Computed values

We ran ωB97X-D3(BJ) on the transition state of the gas-phase silylation Ir(acac)(CO)2 + SiH2Cl2 → Ir(SiHCl2)(CO)2 + Hacac (singlet path, step 1 of 2; Hacac: acetylacetone (enol), acac: acetylacetonate) and found that its Ir–O separation for the bond that undergoes scission in the reaction is 2.05 angstrom, its Mayer bond order of the reaction's scissile Ir–O bond is 0.81, its H–Si separation for the bond that undergoes scission in the reaction is 1.56 angstrom, its Mayer bond order of the reaction's scissile H–Si bond is 0.74, its distance between the Ir and Si atoms that become bonded in the reaction is 2.53 angstrom and its Mayer bond order (MBO) of the Ir–Si bond created during the reaction is 0.48.
We ran ωB97M-V//ωB97X-D3(BJ) on gaseous Rh(C2Me2)(CO) (name: (2-butyne)(carbonyl)rhodium) (remark: not checked against measurements) and found that its AEA is 1.43 eV.
When an unsupported (110) nanosheet comprising 6 cationic layers of t-HfO2 (P42/nmc) (hkl for a 3.6 × 3.6 × 5.2 Å cell, ε_biax = -3%, bare) is calculated with LDA on r²SCAN+rVV10 geometries (remark: not checked against measurements), the energy of the corresponding bulk at the same strain with respect to unstrained monoclinic (P21/c) bulk is 150.7 meV per cation.
We ran optB88-vdW//r²SCAN+rVV10 on the reaction RuO4 → RuO4* (with its Ru=O added across a bond of the surface's Si, which opens) on amorphous Si3N4 slab terminated by F (4.3 per nm²) and NH (4.3 per nm²) (slab cell with a surface area of 1.16 nm²) (remark: r2SCAN+rVV10 missed its lab check on barriers; its edge-sharing tetrahedra may be unusually reactive; one patch of a glass that a learned potential made; the slab has a lower form) and found that its reaction barrier from the adsorbed state is 0.99 eV and its ETS − E(separated reactants) is 0.37 eV.
When the reaction H2O(g) → OH* + H* (dissociative adsorption) at two bonded surface atoms (bare Ge and bare Ge) on Ge(110) surface with all other surface sites capped by H (lateral cell area of 1.36 nm²) is calculated with transition-state theory on HSE06-D3(BJ)//r²SCAN+rVV10 with a CCSD(T) cluster correction (remark: r2SCAN+rVV10 missed its lab check on barriers), the log10 of the rate in s⁻¹ per unoccupied site for gas-phase reactant at 1 Torr crossing the barrier at 300 °C is -2.7, the log10 of the rate in s⁻¹ per unoccupied site for gas-phase reactant at 1 Torr crossing the barrier at 400 °C is -2.0, the log10 of the rate in s⁻¹ per unoccupied site for gas-phase reactant at 1 Torr crossing the barrier at 500 °C is -1.4, the lg(k/s⁻¹), adsorbed state → TS, at 300 °C is 2.9, the lg(k/s⁻¹), adsorbed state → TS, at 400 °C is 4.3 and the lg(k/s⁻¹), adsorbed state → TS, at 500 °C is 5.3.
When Mg_{i} in WO3 (space group No. 14) (chemical potentials referenced to the elemental phases) is calculated with rev-vdW-DF2 with HSE06 band edges (remark: a lower state may be missing; not checked against measurements), the defect formation energy at mid-gap is -5.82 eV and the q minimizing the formation energy E_f(q) at EF = Eg/2 above the VBM is 2 e.
When an added nitrogen atom in amorphous WSi2 (in one cell, at the highest saddle of the easiest endless path, with nearby atoms Si 1.75, Si 1.77, W 1.98 Å away, without zero-point energy) is calculated with PBEsol on rescaled r²SCAN geometries (remark: not checked against measurements; for H in metallic glasses such barriers are mostly above the measured ones; a learned potential made the glass), the permeation activation energy EP per atom with respect to N2 gas is 1.19 eV and the activation energy for diffusion is 2.23 eV.
We ran PBE0-D3(BJ) on gaseous CuCp and found that its permanent dipole moment is 2.35 D, its highest occupied molecular orbital (HOMO) energy is -5.68 eV, its calculated frontier orbital energy gap is 3.53 eV, its E_ZPE is 216.4 kJ mol⁻¹, its standard molar entropy S°_m(298 K) is 303 J/(mol K) and its strongest IR band position (harmonic) is 784 cm⁻¹.
We ran LAK on r²SCAN geometries on an O atom (bonded to 3 Ga; 2.54 Å from the defect) at an O vacancy holding one H (charge -1; as H on metal; the missing O was bonded to 3 Ga; nearest metals Ga at 1.3 Å, Ga at 1.8 Å, Ga at 2.5 Å, Ga at 3.0 Å and Ga at 3.1 Å) in amorphous Ga2O3 (remark: such values missed their lab check; a learned potential made the glass; metals trap two of the electrons, and in HSE06 such forms are almost never as stable as charge +1) and found that its ¹⁷O QCC (C_Q) is 6.21 MHz.
We ran HSE06 on interstitial W in alpha-SnO (space group P4/nmm) (remark: a lower state may be missing; this method missed its lab check) and found that its maximum stable charge state, q_max is 1 e and its lowest charge state that is stable is 0.00 e.
When an Al atom (bonded to 3 O and Al of the surface) of the adsorbed product of the step O-H* + (O)2AlCl* → (O)3Al* + HCl (earlier: AlCl3 monomer binds at O-H and loses Cl as HCl, then the grafted group loses Cl as HCl to another O-H) on hydroxylated α-Al2O3(0001) (15.3 bridging OH/nm²) (surface concentration Γ = 0.73 nm⁻²) is calculated with PBEsol ΔSCF on r²SCAN+rVV10 geometries (remark: its lab check passed, but had no case like this; its calibration, in a metal, may not carry over; the product may have lower forms), the BE(Al 2p3/2) relative to E_vac of the surface prior to adsorption (single-line experimental calibration) is 77.23 eV.
We ran r²SCAN ΔSCF on a Ga atom (neighbours O at 1.84, 1.86, 2.01 and 2.13 Å; H at 1.65 Å; nearest metal Zn at 3.00 Å; 1.65 Å from the defect) at an O vacancy holding two H (charge +2; as one H on metal and a hydroxyl; the missing O was bonded to 2 In, 1 Ga and 1 Zn; nearest metals Ga at 1.7 Å, Zn at 2.2 Å, In at 2.3 Å, In at 2.3 Å and In at 3.7 Å) in a-InGaZnO4 (cooling rate 270 K/ps) (remark: not checked against measurements; a learned potential made the glass; without the cell's charged background, about 0.2 eV higher per unit of positive charge) and found that its Ga 2p chemical shift in binding energy, referenced to the average of all Ga sites in the defect-free film is 0.58 eV.
When the entrance-channel complex of the gas-phase MoOF4 + Si(OCH3)(OSiH3)3 → MoO(CH3O)F3 + SiF(OSiH3)3 reaction (singlet; second reactant: a molecular model of a methoxy group; surface modeled: silica) is calculated with r²SCAN-D4//ωB97X-D3(BJ) (remark: not checked against measurements), the enthalpy change from the free reactants at 298 K is -74.2 kJ mol⁻¹.
When one more CO adsorbate on a Mo(110) slab preloaded with 10.7 CO per nm² (lateral cell area: 1.12 nm²) is calculated with r²SCAN+rVV10//rev-vdW-DF2 (remark: the same calculation in rev-vdW-DF2 missed its lab check on clean surfaces), the adsorption energy E_ads (negative = bound) is -1.12 eV and the ΔE_ads relative to the clean surface (positive = weaker adsorption) is 1.04 eV.
We ran a collision-limit estimate on ωB97M-V//PBE0-D3(BJ) on the gas-phase reaction Y(nPr)3 → Y(nPr)2 + nPr (remark: not checked against measurements) and found that its upper-limit estimate of log10(k∞ / s⁻¹) at T = 200 °C is -10.9, its upper-limit estimate of log10(k∞ / s⁻¹) at T = 300 °C is -5.4 and its upper-limit estimate of log10(k∞ / s⁻¹) at T = 400 °C is -1.6.
We ran r²SCAN+rVV10 on SiH(NMe2)3 adsorbed on hydroxylated hexagonal La2O3(0001), with 10.0 OH per nm² (0.83 intact molecules per nm²) (remark: one of several forms of this termination; the surface is metastable, as it has a lower form) and found that its deformation energy of the substrate is 0.69 eV, its adsorbate preparation energy is 2.90 eV, its adsorbate-surface interaction energy relative to the deformed fragments is -4.52 eV and its ΔEc,nl on adsorption (nonlocal dispersion term) is -0.68 eV.
We ran r²SCAN-D4//ωB97X-D3(BJ) on gaseous OsF4 (name: osmium tetrafluoride) (remark: the singlet is spin-contaminated, so the true gap may differ much; a ground state's spin is unsure) and found that its electronic energy difference (singlet minus quintet) is 0.13 eV.
When the removal of one surface atom as GeCl4(g) on Si0.5Ge0.5(100)-(2×1), with one H on each dimer atom, after replacing 6.5 H per nm² by Cl (1.23 nm² cell) is calculated with HSE06//r²SCAN+rVV10 (remark: not checked against measurements; an upper bound; one random arrangement of the alloy), the energy cost of removal at the easiest site found, with any ligands abstracted from the surface is 6.33 eV.
When an In atom (bonded to 5 O; to 6 O without the defect; 2.86 Å from the defect) at interstitial H (charge -1; as a hydroxyl; nearest metals In at 2.5 Å, In at 2.6 Å, Zn at 2.6 Å, Zn at 2.7 Å and In at 2.9 Å) in amorphous indium gallium zinc oxide with an atomic ratio of In:Ga:Zn = 5:1:6 is calculated with LAK on r²SCAN geometries (remark: such values missed their lab check, which had only other elements; a learned potential made the glass; it may ionize in a larger cell; metals trap two of the electrons, and in HSE06 such forms are almost never as stable as charge +1; includes a lasting rearrangement of the glass), the ¹¹⁵In quadrupole coupling C_Q (eQV_zz/h) is 233 MHz.
We ran transition-state theory on rev-vdW-DF2//r²SCAN+rVV10 on the reaction O-H* + SiHCl3 → O-SiHCl2* + HCl on amorphous SiO2 with 4.1 OH per nm² (1.45 nm² cell, gas at 10 Pa) (remark: not checked against measurements; one patch of a glass that a learned potential made; the reference surface relaxed to a lower form; the slab has a lower form) and found that its Ea for desorption of the gaseous product (Arrhenius, 250 °C) is 0.28 eV and its log10 of the desorption rate constant of the gaseous product in s⁻¹ at 250 °C is 12.7.
We ran r²SCAN+rVV10//rev-vdW-DF2 on the surface reaction CNH_ads → NH_ads + C_ads at the Al-terminated (100) surface of RuAl (remark: the same calculation in rev-vdW-DF2 missed its lab check) and found that its reaction barrier measured from the adsorbed reactant is 1.24 eV.
When an O atom (neighbours Zn at 1.90 Å (which has 4 O), Zn at 1.94 Å (4 O), Zn at 2.06 Å (4 O), In at 2.28 Å (4 O); 3.19 Å from the defect) at an O vacancy holding one H (charge 0; as H on metal; the missing O was bonded to 1 In and 2 Zn; nearest metals In at 1.6 Å, Zn at 2.2 Å, Zn at 2.4 Å, Zn at 3.1 Å and Ga at 3.4 Å) in amorphous In-Ga-Zn oxide (In:Ga:Zn = 1:1:2) is calculated with HSE06 on r²SCAN geometries (remark: a learned potential made the glass; it may ionize in a larger cell; this form is never the stable one in HSE06), the s-orbital spin population in the atom's PAW sphere is 0.008 electrons and the p-electron spin moment of the atom within its PAW sphere is 0.081 electrons.
When the band of the bend of SiH bonded to two Si (mixed with the bend of H bonded to two Si; the lower in wavenumber of 2 such; one mode per cell) at the reacting site after the step H* + H* → H2(g) (with both atoms from the first of two neighbouring top atoms that aren't dimerised (SiH-H and SiH-H); each site atom also has an outer H) on hydrogen-covered 2×1 silicon (001) surface (A_cell = 2.4 nm²) is calculated with rev-vdW-DF2 (remark: not checked against measurements; the product may have lower forms), the infrared intensity per cell for polarization perpendicular to the surface is 0.0 km/mol.
We ran B3LYP-D4/C-PCM on aqueous Si–Cl bond breaking by H2O with HF as promoter in Si(SiH3)3–Cl (cluster model for Si following halogen-based etching) (with 3 extra explicit water molecules and 1 M etchant, via an associative route) (remark: this method missed its lab check; the vibrations don't confirm a saddle) and found that its Gibbs free energy at 25 °C of the upper point relative to the lower point (points taken from the ωB97M-V barrier) is 45.3 kJ mol⁻¹.
When a C atom (in C3H9Si; bonded to 3 H and Si; one of 3 alike) of reacted SiHMe3 (split into C3H9Si (on O) and H (on Zr)) on clean monoclinic ZrO2(-111) surface (surface concentration Γ = 0.75 nm⁻²) is calculated with PBEsol ΔSCF on r²SCAN+rVV10 geometries (remark: its lab check passed, but had no case like this; other products may be lower), the BE(C 1s) relative to E_vac of the surface prior to adsorption (single-line experimental calibration) is 289.24 eV.
We ran r2SCAN on Si substituting for Mo at the coincidence interface of tetragonal MoSi2(110) with N-terminated wurtzite AlN(000-1) (antisite at the most stable site, one per 0.71 nm², 4:9 coincidence cell, 0.1° rotation, AlN strained by -2.8% and -3.1%) (remark: an idealized interface, with no sites tried inside the AlN) and found that its closest Si-N contact of the antisite atom is 1.79 angstrom, its minimum Si-Si interatomic distance measured from the antisite atom is 2.46 angstrom, its q_Bader(Si antisite) is 0.70 e and its volume of the Voronoi cell centred on the Si antisite atom is 12.3 Å³.
When rock salt AlN with B on 8.33% of the cation sites (stress-free, one quasi-random Al44B4N48 cell) is calculated with PBEsol (remark: the same calculation in r2SCAN+rVV10 missed its lab check), the E − Ewz is 299.3 meV per formula unit.
We ran r2SCAN on an O atom (bonded to 1 In, 2 Ga and 1 Zn; 2.43 Å from the defect) at an O vacancy (charge 0; the missing O was bonded to 2 In, 1 Ga and 1 Zn; nearest metals Zn at 1.8 Å, In at 1.8 Å, Ga at 2.3 Å, In at 2.6 Å and Zn at 3.3 Å) in amorphous indium gallium zinc oxide with an atomic ratio of In:Ga:Zn = 1:3:6 (remark: such values missed their lab check; a learned potential made the glass; it may ionize in a larger cell) and found that its ¹⁷O QCC (C_Q) is -2.87 MHz and its ηQ is 0.77.
We ran B2GP-PLYP-D3(BJ)//ωB97X-D3(BJ) on the gas-phase ion-pair formation e⁻ + Si(OMe)2(OiPr) → Si(OMe)2⁺ + OiPr⁻ + e⁻ (remark: not checked against measurements) and found that its thermochemical threshold Eth(0 K) is 9.60 eV.
We ran PBE0-D3(BJ)/SMD//B3LYP-D4 on the aqueous cleavage of the Ge-Ge bond of Ge(GeH3)(OH)2-GeH3 (a cluster model of germanium) by HF with acetic acid (extra explicit H2O: 3, etchant: 1 mol/L, preassociated, mechanism: associative) (remark: this method missed its lab check) and found that its ΔGRC relative to isolated reactants (T = 25 °C) is 7.6 kJ mol⁻¹, its G(TS1) − ΣG(isolated reactants) at 25 °C (Ge–F bond formation and 2 H transfers) is 51.0 kJ mol⁻¹, its ΔG(INT1, adduct) at 25 °C relative to separated reactants is 12.8 kJ mol⁻¹, its G_TS2 − ΣG(isolated reactants) at 25 °C (cleavage of the Ge–Ge bond and transfer of H) is 128.6 kJ mol⁻¹, its ΔG of the second intermediate vs. separated reactants (bond broken, new group bound to the center, 25 °C) is 118.3 kJ mol⁻¹ and its ΔG(TS3, 2 H transfers) vs. separated reactants at 25 °C is 122.6 kJ mol⁻¹.
We ran B2GP-PLYP-D3(BJ)//ωB97X-D3(BJ) on the gas-phase dissociative ionization e⁻ + SF5 → SF4⁺ + F + 2 e⁻ (remark: not checked against measurements) and found that its thermochemical threshold Eth(0 K) is 13.33 eV.
We ran r²SCAN+rVV10 on a supported Al_3 cluster on bare TiN(100) (lowest-energy isomer identified, without surface reaction) (remark: this method missed its lab check) and found that its island binding energy per atom with respect to well-separated adatoms (> 0 if bound) is 0.45 eV, its single-atom removal energy, referenced to an isolated adatom on the surface is 0.55 eV, its formation energy per atom relative to the bulk metal is 0.44 eV and its Eb/n relative to isolated gas-phase atoms (positive = bound) is 3.30 eV.